DFT results

According to r2SCAN+rVV10, La-substituted Pbca Hf₀.₅Zr₀.₅O₂ (antipolar orthorhombic), La/(all cations) = 6.25%, compensating O vacancy site fraction = 1.56% (fully relaxed Hf₁₅Zr₁₅La₂O₆₃ supercell, one special quasi-random structure) (remark: not checked against measurements) has an energy referenced to the polar Pca21 structure of -9.6 meV per formula unit. At the ωB97M-V//r2SCAN+rVV10 level, the ligand transfer F* + SiHCl(CH3)2 → Cl* + SiHF(CH3)2, which hands Cl to a top Ga atom (originally bonded to 5 F) on (01-12) GaF₃ at the fivefold site (cell area 2.01 nm²) (remark: not checked against measurements) shows an E_ads before reaction (negative = bound) of -1.14 eV and an energy change from the separated reactants to the products as adsorbed, desorption not included of -1.40 eV. At the r2SCAN with half a core hole level, an O atom (neighbours Ga at 1.85 Å (which has 4 O), Ga at 1.85 Å (4 O), Zn at 2.06 Å (4 O)) in amorphous indium gallium zinc oxide with an atomic ratio of In:Ga:Zn = 1:3:2 (sample 4, generated by quenching, no defect introduced, smeared by 1 eV, energy axis anchored to the peak position measured for ZnO) (remark: such values missed their lab check; a learned potential made the glass) shows an E_onset (O K-edge, σ = 0.25 Mb) of 532.39 eV, a center of gravity of the O K-edge absorption from 528 to 548 eV of 539.02 eV, an energy position of peak 1 of 3 in the O K-edge X-ray absorption near-edge structure of 534.3 eV, an O K-edge NEXAFS peak energy (2nd peak out of 3) of 537.2 eV and an E_peak (O K-edge absorption, peak 3 of 3) of 543.8 eV. According to r2SCAN+rVV10, the reaction HfI4* → Hf vacancy + HfI4(g) at a top Hf atom (originally bonded to 4 O and 3 Cl) on chlorinated (-111) facet of m-HfO₂ carrying 9.2 Cl per square nanometre (cell area 1.31 nm²) (remark: not checked against measurements; includes the strain of a crowded layer; may include a rearrangement of the surface) has an etch product desorption energy of 1.51 eV. At the r2SCAN level, the fcc Cu(111) / D022 Al3Hf(112) junction (listed from the bottom up, matched at 15:3 surface cells, strained by up to 3%, each crystal's close-packed rows turned from the last one's by 11°) (remark: this method missed its lab check; an idealized interface) shows a Wa for Al₃Hf over Cu of 2.81 J/m^2. According to rev-vdW-DF2, an adlayer of NH2 on Mo/N-terminated β-Mo2N(001) (1.08 nm² cell) has an electron work function at a surface coverage of 10.2 nm⁻² of 3.23 eV, an average net Bader charge on each adsorbate at 10.2 nm^-2 of -0.46 e, an electron work function at a surface coverage of 11.1 nm⁻² of 3.42 eV, an average net Bader charge on each adsorbate at 11.1 nm^-2 of -0.44 e, an electron work function at a surface coverage of 12.0 nm⁻² of 3.34 eV and an average net Bader charge on each adsorbate at 12.0 nm^-2 of -0.44 e. At the r2SCAN+rVV10 level, Zr(NEtMe)4 adsorbed on β-Si3N4(0001) with 6.0 F and 6.0 NH per nm² (adsorbed without dissociation, 0.67/nm²) (remark: not checked against measurements) shows an E_ads (negative for stable adsorption) of -0.77 eV. According to r2SCAN+rVV10, the etch step (*Si)3Si• + PF5(g) → (*Si)3SiF + PF4(g) (the dangling bond taking F from PF5) on Si(111) with a single hydrogen atom chemisorbed on each first-layer silicon atom (in-plane cell area of 1.15 nm²) has a Si-F distance at the transition state (a bond that the reaction forms) of 2.16 Å, a scissile F–P bond length in the transition structure of 1.73 Å and a TS imaginary frequency (lower bound) of 414 cm⁻¹. According to r2SCAN, an In atom (neighbours O at 2.09, 2.09, 2.14, 2.19 and 2.27 Å; nearest metal Zn at 2.90 Å; 4.08 Å from the defect) at an O vacancy holding one H (charge 0; as H on metal; the missing O was bonded to 2 In and 1 Ga; nearest metals Ga at 1.7 Å, In at 1.9 Å, Ga at 3.3 Å, In at 3.4 Å and Zn at 3.7 Å) in amorphous InGaZnO4 of low density (4.75 g/cm³) (remark: not checked against measurements; a learned potential made the glass; this method's Ga and In couplings were 30 to 70% too small in two measured radicals; the isotropic part lacks core polarization; this form is never the stable one in HSE06) has an isotropic hyperfine interaction with the indium-115 nucleus of 246 MHz, a smallest-magnitude eigenvalue of the In-115 hyperfine matrix of 239 MHz, an intermediate-magnitude principal value of the ¹¹⁵In hyperfine tensor of 240 MHz and a principal value of A(¹¹⁵In) with the largest magnitude of 259 MHz. At the r2SCAN+rVV10 level, zinc- and tantalum-codoped wurtzite GaN, with 16.7% and 8.33% of cation sites occupied, respectively (fully relaxed Ga₃₆Zn₈Ta₄N₄₈ supercell, one special quasi-random structure) shows a volume/cation of 23.28 Å3, a c/a axial ratio of 1.619 and an average internal parameter u of 0.3772. At the ωB97X-D3(BJ) level, the SiCl(CH₃)₃ + SiH₃OH → Si(CH₃)₃(OSiH₃) + HCl transition state (gas phase) (singlet path; second reactant: a molecular model of a lone silanol, in its smallest model; surface modeled: silica) shows an interatomic distance R(Si-Cl) of the cleaving bond of 2.37 Å, a Mayer bond order of the scissile silicon–chlorine bond of 0.71, an interatomic distance R(H-O) of the cleaving bond of 0.99 Å, a Mayer bond order of the scissile hydrogen–oxygen bond of 0.82, a Si-O distance (forming bond) of 2.04 Å and a Si–O Mayer bond order (forming bond) of 0.49. At the LDA level, tetragonal P42/nmc Hf₀.₅Zr₀.₅O₂ with Zn substituting 6.25% of the cation sites and charge-compensating vacancies on 3.12% of the O sites (fully relaxed Hf₁₅Zr₁₅Zn₂O₆₂ supercell, one special quasi-random structure) (remark: not checked against measurements) shows a pseudocubic short-axis length of 5.018 Å, an intermediate axis length of the pseudocubic unit cell of 5.025 Å and a longest pseudocubic lattice constant of 5.091 Å. At the DD-PBE0 on HSE06 geometries level, the point defect Cu_{Ga} in monoclinic gallia (charge +1, spin 3/2, on the Ga site with 6 O at a mean 2.00 Å, about Cs symmetry, nucleus: O with 3 Ga at 1.88 to 2.10 Å and 1 Cu at 1.94 Å, 1.94 Å from the atom with the most spin) shows a ¹⁷O Fermi contact term of -20.0 MHz, an axial component of the ¹⁷O hyperfine tensor, (A∥ − A_iso)/2 of -11.8 MHz, a quadrupolar coupling constant χ of oxygen-17 of 2.90 MHz and an integrated spin magnetization in the atom's Voronoi volume of 0.198 electrons. At the r2SCAN-D4//ωB97X-D3(BJ) level, the gas-phase dissociative ionization e⁻ + Mo(iPr)F5 → Mo(iPr)F4 + F⁺ + 2 e⁻ (remark: not checked against measurements) shows a thermodynamic threshold (T = 0 K) of 21.30 eV. According to optB88-vdW//rev-vdW-DF2, an adlayer of CuCp on Al-terminated θ-CuAl2(001) (1.83 nm² cell) (remark: not checked against measurements) has an integral formation energy per adsorbate at 0.5 nm⁻², Cu(s)/CH₄(g)/H₂(g) references of 5.26 eV, an integral formation energy per adsorbate at 1.6 nm⁻², Cu(s)/CH₄(g)/H₂(g) references of 5.18 eV, an integral formation energy per adsorbate at 2.7 nm⁻², Cu(s)/CH₄(g)/H₂(g) references of 5.14 eV and an integral formation energy per adsorbate at 3.3 nm⁻², Cu(s)/CH₄(g)/H₂(g) references of 5.31 eV. At the transition-state theory on r2SCAN+rVV10 with PBEsol's prefactor level, a single Rh adatom on Rh(111) with Pb in a quarter of its top layer (remark: not checked against measurements; the slab's magnetism may be an artefact; the added element's arrangement is assumed) shows a single-path hopping rate in the most favourable direction at 25 °C of 150 s⁻¹, a single-path hopping rate in the most favourable direction at 100 °C of 14000 s⁻¹, a single-path hopping rate in the most favourable direction at 250 °C of 2.4e+06 s⁻¹ and a single-path hopping rate in the most favourable direction at 400 °C of 4.1e+07 s⁻¹.